With r2SCAN, we obtain for CaLaNi8C2 (P6/mmm) a shear modulus of 55.7 GPa, an elastic modulus of 149 GPa, a negative ratio of transverse to axial strain of 0.34, a theoretical density of 7.58 g/cm^3, a hydrostatic bulk modulus of 157 GPa and a universal elastic anisotropy index of 0.73.
With r2SCAN, we obtain for Cu3Sn(PO4)4 (Pm) a shear modulus of 28.2 GPa, an elastic modulus of 70.3 GPa, a negative ratio of transverse to axial strain of 0.24, a theoretical density of 3.84 g/cm^3, a hydrostatic bulk modulus of 38.4 GPa and a universal elastic anisotropy index of 9.1.
Calculations on LaMgAu2Ga2 (P-3m1) with r2SCAN yield a shear modulus of 39.4 GPa, an elastic modulus of 103 GPa, a negative ratio of transverse to axial strain of 0.31, a theoretical density of 9.29 g/cm^3, a hydrostatic bulk modulus of 87.2 GPa and a universal elastic anisotropy index of 0.37.
With r2SCAN, we obtain for Mg8NiGa2 (C2/m) a shear modulus of 27.1 GPa, an elastic modulus of 69.0 GPa, a negative ratio of transverse to axial strain of 0.27, a theoretical density of 3.07 g/cm^3, a hydrostatic bulk modulus of 50.8 GPa and a universal elastic anisotropy index of 0.93.
Calculations on Hf4AuSi4 (C2/m) with r2SCAN yield a shear modulus of 93.6 GPa, an elastic modulus of 236 GPa, a negative ratio of transverse to axial strain of 0.26, a theoretical density of 11.1 g/cm^3, a hydrostatic bulk modulus of 162 GPa and a universal elastic anisotropy index of 0.21.
Calculations on Mn2CoGe (Imm2) with r2SCAN yield a shear modulus of 43.3 GPa, an elastic modulus of 115 GPa, a negative ratio of transverse to axial strain of 0.33, a theoretical density of 7.65 g/cm^3, a hydrostatic bulk modulus of 114 GPa and a universal elastic anisotropy index of 8.2.
Calculations on NaYP2S6 (P-1) with r2SCAN yield a shear modulus of 16.5 GPa, an elastic modulus of 41.7 GPa, a negative ratio of transverse to axial strain of 0.26, a theoretical density of 2.68 g/cm^3, a hydrostatic bulk modulus of 28.1 GPa and a universal elastic anisotropy index of 0.59.
Calculations on La3Rh2Ge4 (C2/m) with r2SCAN yield a shear modulus of 44.5 GPa, an elastic modulus of 115 GPa, a negative ratio of transverse to axial strain of 0.29, a theoretical density of 7.55 g/cm^3, a hydrostatic bulk modulus of 89.3 GPa and a universal elastic anisotropy index of 0.64.
With r2SCAN, we obtain for Zr3Zn11 (Immm) a shear modulus of 53.5 GPa, an elastic modulus of 139 GPa, a negative ratio of transverse to axial strain of 0.30, a theoretical density of 7.46 g/cm^3, a hydrostatic bulk modulus of 113 GPa and a universal elastic anisotropy index of 2.8.
Calculations on Bi2GeS4 (Pnma) with r²SCAN+rVV10 yield a shear modulus of 16.8 GPa, an elastic modulus of 41.4 GPa, a negative ratio of transverse to axial strain of 0.23, a theoretical density of 5.98 g/cm^3, a hydrostatic bulk modulus of 21.2 GPa and a universal elastic anisotropy index of 1.1.
With r2SCAN, we obtain for Zr6MnIn2 (P-62m) a shear modulus of 42.2 GPa, an elastic modulus of 109 GPa, a negative ratio of transverse to axial strain of 0.29, a theoretical density of 6.93 g/cm^3, a hydrostatic bulk modulus of 88.2 GPa and a universal elastic anisotropy index of 0.15.
Calculations on Bi3Te4O10Cl5 (C2/m) with r²SCAN+rVV10 yield a shear modulus of 21.6 GPa, an elastic modulus of 56.5 GPa, a negative ratio of transverse to axial strain of 0.31, a theoretical density of 6.03 g/cm^3, a hydrostatic bulk modulus of 48.3 GPa and a universal elastic anisotropy index of 2.4.
In the lab, PrGaO3 (Pnma) shows a density of 7.399 g/cm³ (perovskite, from unit-cell volume). Calculations on praseodymium gallate (Pnma) with r2SCAN yield a shear modulus of 89.7 GPa, an elastic modulus of 231 GPa, a negative ratio of transverse to axial strain of 0.29, a theoretical density of 7.34 g/cm^3, a hydrostatic bulk modulus of 180 GPa and a universal elastic anisotropy index of 0.18.
With r2SCAN, we obtain for ZnAlPS (R3m) a shear modulus of 44.0 GPa, an elastic modulus of 112 GPa, a negative ratio of transverse to axial strain of 0.27, a theoretical density of 3.22 g/cm^3, a hydrostatic bulk modulus of 83.0 GPa and a universal elastic anisotropy index of 0.65.
With r2SCAN, we obtain for Ti2FeRhSb2 (R3m) a shear modulus of 61.6 GPa, an elastic modulus of 158 GPa, a negative ratio of transverse to axial strain of 0.29, a theoretical density of 7.48 g/cm^3, a hydrostatic bulk modulus of 124 GPa and a universal elastic anisotropy index of 0.03.
With r2SCAN, we obtain for BaSr(SO3)2 (C2/c) a shear modulus of 22.2 GPa, an elastic modulus of 57.8 GPa, a negative ratio of transverse to axial strain of 0.30, a theoretical density of 4.02 g/cm^3, a hydrostatic bulk modulus of 45.0 GPa and a universal elastic anisotropy index of 1.3.
With r2SCAN, we obtain for Y3AgGeS7 (P63) a shear modulus of 31.2 GPa, an elastic modulus of 81.2 GPa, a negative ratio of transverse to axial strain of 0.30, a theoretical density of 4.44 g/cm^3, a hydrostatic bulk modulus of 67.0 GPa and a universal elastic anisotropy index of 0.78.
Calculations on TmAsSe (Pnma) with r2SCAN yield a shear modulus of 55.9 GPa, an elastic modulus of 137 GPa, a negative ratio of transverse to axial strain of 0.23, a theoretical density of 8.32 g/cm^3, a hydrostatic bulk modulus of 83.9 GPa and a universal elastic anisotropy index of 0.40.
In the lab, Li2Al2Si4O11(OH)2·H2O (P1) shows a density of 2.28 g/cm³ (bikitaite, calculated from X-ray cell). With r2SCAN, we obtain for triclinic bikitaite (Li2Al2Si4O11(OH)2·H2O) a shear modulus of 35.6 GPa, an elastic modulus of 86.3 GPa, a negative ratio of transverse to axial strain of 0.21, a theoretical density of 2.33 g/cm^3, a hydrostatic bulk modulus of 48.5 GPa and a universal elastic anisotropy index of 1.1.
Calculations on Pt3CuAu2 (P-3m1) with r2SCAN yield a shear modulus of 53.0 GPa, an elastic modulus of 147 GPa, a negative ratio of transverse to axial strain of 0.38, a theoretical density of 18.7 g/cm^3, a hydrostatic bulk modulus of 211 GPa and a universal elastic anisotropy index of 1.4.
Calculations on Hf3Zr2Al (Cmmm) with r2SCAN yield a shear modulus of 48.0 GPa, an elastic modulus of 125 GPa, a negative ratio of transverse to axial strain of 0.30, a theoretical density of 9.65 g/cm^3, a hydrostatic bulk modulus of 104 GPa and a universal elastic anisotropy index of 0.70.
With r2SCAN, we obtain for La2PtAuAl6 (P4mm) a shear modulus of 51.1 GPa, an elastic modulus of 130 GPa, a negative ratio of transverse to axial strain of 0.27, a theoretical density of 6.69 g/cm^3, a hydrostatic bulk modulus of 94.3 GPa and a universal elastic anisotropy index of 0.11.
With r2SCAN, we obtain for Ti2Te3 (C2/m) a shear modulus of 33.0 GPa, an elastic modulus of 80.1 GPa, a negative ratio of transverse to axial strain of 0.21, a theoretical density of 6.19 g/cm^3, a hydrostatic bulk modulus of 46.3 GPa and a universal elastic anisotropy index of 0.29.
With r²SCAN+U, we obtain for CoRh2IrO8 (P2/m) a shear modulus of 108 GPa, an elastic modulus of 283 GPa, a negative ratio of transverse to axial strain of 0.31, a theoretical density of 8.07 g/cm^3, a hydrostatic bulk modulus of 244 GPa and a universal elastic anisotropy index of 2.8.